{"compound": "L12 Ni3Fe", "space_group": "Pm-3m", "method": "PBEsol+DMFT", "largest lasting moment of a d shell in the paramagnet [μB]": 2.526, "largest instantaneous moment of a d shell [μB]": 2.749}
{"compound": "RbK2TeH", "space_group": "P4/mmm, #123", "system": "Br(Te) center, 1-in-8 replacement", "method": "r2SCAN", "remark": "doubtful: the result may have an error that comes from the set-up or the analysis", "mean distance from the doped site to its 12 nearest neighbours [Å]": 3.753}
{"compound": "WCo8", "space_group": "I4/mmm, #139", "system": "(001)-oriented surface, thickness t = 7.0 Å", "method": "HSE06", "remark": "doubtful", "work function [eV]": 4.12}
{"compound": "Sc6IrAs2", "space_group": "P-62m", "system": "(10-10) surface, 12.6 Å film", "method": "LDA", "remark": "doubtful: it includes the strain energy of another functional's geometry", "surface energy [J/m2]": 1.22}
{"compound": "GaAl3As2Sb2", "space_group": "Pm", "method": "r2SCAN", "formation energy [eV/atom]": -0.40}
{"compound": "CaZrTi2O7", "space_group": "C2, #5", "system": "F(O) center (site 3 of 4), 1-in-21 replacement", "method": "HSE06", "substitution energy [eV]": 0.28}
{"compound": "BaRhGe3", "space_group": "I4mm, #107", "system": "(100)-oriented surface, thickness t = 11.3 Å", "method": "r²SCAN+D3(BJ)-ATM", "work function [eV]": 3.56}
{"compound": "Sr8Pd5Au", "space_group": "I-4, #82", "method": "PBEsol", "bulk modulus [GPa]": 36}
{"compound": "ordered MnAs0.5Sb0.5", "space_group": "P-6m2, #187", "system": "Bi(Sb) center, doped with 25% bismuth", "method": "LDA", "density of states within about 0.4 eV of the Fermi level [states/eV per atom]": 0.864, "spin polarisation near the Fermi level [%]": -31.97, "net spin moment of the cell [μB]": 20.74, "largest spin moment on one atom [μB]": 2.590}
{"compound": "SrAu2ZnGa", "space_group": "I-4m2, #119", "system": "Cd(Ga) center, 1-in-5 replacement", "method": "PBEsol", "density of states within about 0.4 eV of the Fermi level [states/eV per atom]": 0.455}
{"compound": "Ti3AlC", "space_group": "R-3m, #166", "system": "Br(C) center, 1-in-7 replacement", "method": "PBEsol+DMFT", "largest lasting moment of a d shell in the paramagnet [μB]": 0.196, "largest instantaneous moment of a d shell [μB]": 1.663}
{"compound": "PdAu3", "space_group": "P63/mmc", "system": "(0001) surface, 9.4 Å film", "method": "MS0", "remark": "doubtful", "work function [eV]": 5.30}
{"compound": "BaInTaO5", "system": "thin film exposing the (110) face, around 11 Å in thickness, indices relative to the ordered structure's axes, outermost Ba exchanged for Pb", "method": "PBEsol", "ionization energy [eV]": 6.38}
{"compound": "Rh2B", "space_group": "Pnnm, #58", "system": "(001)-oriented surface, thickness t = 4.7 Å", "method": "PBEsol+DMFT", "largest lasting moment of a d shell in the paramagnet [μB]": 0.321, "largest instantaneous moment of a d shell [μB]": 1.290, "mass enhancement of the quasiparticles": 1.472}
{"compound": "Zr4NbZn5", "space_group": "P4/mmm, #123", "system": "(110)-oriented surface, thickness t = 9.5 Å", "method": "r²SCAN+SOC", "remark": "doubtful: it includes the strain energy of another functional's geometry", "surface energy [J/m2]": 1.74}
{"compound": "LaY2In9", "space_group": "P4/mmm, #123", "system": "Sn(In) center (site 3 of 4), 1-in-18 replacement", "method": "LDA", "remark": "doubtful: it includes the strain energy of another functional's geometry", "substitution energy [eV]": 0.08}